Simulation summary

We ran r²SCAN on SnNi<sub>5</sub>Mg [P4/mmm] (in the MgPd<sub>5</sub>Sn lattice) and found that its elastic constant C13 is 29.96 GPa, its elastic constant C33 is 60.60 GPa, its elastic constant C44 is 29.24 GPa, its largest spin moment on one atom is 0.622 μB, its Poisson's ratio (Hill average) is 0.238 and its longitudinal speed of sound in a polycrystal is 3.171 km/s.
We ran GGA-PBEsol on MoRh2 [I4/mmm] and found that its elastic constant C13 is 208.8 GPa, its elastic constant C33 is 450.7 GPa, its elastic constant C44 is 174.2 GPa, its Poisson's ratio (Hill average) is 0.288, its longitudinal speed of sound in a polycrystal is 6.281 km/s and its transverse speed of sound in a polycrystal is 3.426 km/s.
We ran GGA-PBEsol on IrCr [P4/mmm] and found that its elastic constant C13 is 237.8 GPa, its elastic constant C33 is 519.3 GPa, its elastic constant C44 is 243.8 GPa, its Poisson's ratio (Hill average) is 0.258, its longitudinal speed of sound in a polycrystal is 6.130 km/s and its transverse speed of sound in a polycrystal is 3.501 km/s.
When WAl<sub>2</sub>O<sub>6</sub> [P-31m] is calculated with GGA-PBEsol, the elastic constant C13 is 169.5 GPa, the elastic constant C33 is 429.9 GPa, the elastic constant C44 is 219.1 GPa, the Poisson's ratio (Hill average) is 0.226, the longitudinal speed of sound in a polycrystal is 8.607 km/s and the transverse speed of sound in a polycrystal is 5.119 km/s.
We ran GGA-PBEsol on Sc<sub>2</sub>Sr<sub>3</sub>O<sub>6</sub> [I4/mmm] and found that its elastic constant C13 is 65.06 GPa, its elastic constant C33 is 184.4 GPa, its elastic constant C44 is 47.87 GPa, its Poisson's ratio (Hill average) is 0.298, its longitudinal speed of sound in a polycrystal is 6.307 km/s and its transverse speed of sound in a polycrystal is 3.386 km/s.
We ran r²SCAN on AlCo<sub>4</sub>Mn<sub>2</sub>Si [R-3m] and found that its elastic constant C13 is 102.6 GPa, its elastic constant C33 is 453.3 GPa, its elastic constant C44 is 111.3 GPa, its largest spin moment on one atom is 3.006 μB, its Poisson's ratio (Hill average) is 0.256 and its longitudinal speed of sound in a polycrystal is 7.200 km/s.
We ran GGA-PBEsol on GaMn<sub>7</sub> [I4/mmm] and found that its elastic constant C13 is 221.0 GPa, its elastic constant C33 is 249.9 GPa, its elastic constant C44 is 154.1 GPa, its largest spin moment on one atom is 2.336 μB, its Poisson's ratio (Hill average) is 0.343 and its longitudinal speed of sound in a polycrystal is 6.368 km/s.
We ran N12 on ordered Cd<sub>0.5</sub>Zn<sub>0.5</sub>Te [P4/mmm] and found that its elastic constant C13 is 33.52 GPa, its elastic constant C33 is 86.81 GPa, its elastic constant C44 is 14.95 GPa, its Poisson's ratio (Hill average) is 0.333, its longitudinal speed of sound in a polycrystal is 3.308 km/s and its transverse speed of sound in a polycrystal is 1.655 km/s.
We ran rVV10 on tantalum(IV) telluride (TaTe<sub>2</sub>) [R3m] (at 6 GPa) and found that its elastic constant C13 is 39.43 GPa, its elastic constant C33 is 128.4 GPa, its elastic constant C44 is 30.76 GPa and its Poisson's ratio (Hill average) is 0.283.
We ran GGA-PBEsol on Pd<sub>9</sub>Co<sub>2</sub>Mn [P4/mmm] and found that its elastic constant C13 is 165.9 GPa, its elastic constant C33 is 255.7 GPa, its elastic constant C44 is 107.6 GPa, its largest spin moment on one atom is 3.890 μB, its Poisson's ratio (Hill average) is 0.330 and its longitudinal speed of sound in a polycrystal is 5.148 km/s.
When GaFe<sub>3</sub>C<sub>2</sub> [P6<sub>3</sub>/mmc] is calculated with GGA-PBEsol, the elastic constant C13 is 153.9 GPa, the elastic constant C33 is 307.6 GPa, the elastic constant C44 is 80.35 GPa, the largest spin moment on one atom is 1.420 μB, the Poisson's ratio (Hill average) is 0.334 and the longitudinal speed of sound in a polycrystal is 6.542 km/s.
When NbAu<sub>3</sub>S<sub>3</sub>Se [R3m] (in the Ag<sub>3</sub>NbS<sub>3</sub>Se lattice) is calculated with r²SCAN, the elastic constant C13 is 18.01 GPa, the elastic constant C33 is 45.08 GPa, the elastic constant C44 is 21.05 GPa, the Poisson's ratio (Hill average) is 0.236, the longitudinal speed of sound in a polycrystal is 2.828 km/s and the transverse speed of sound in a polycrystal is 1.662 km/s.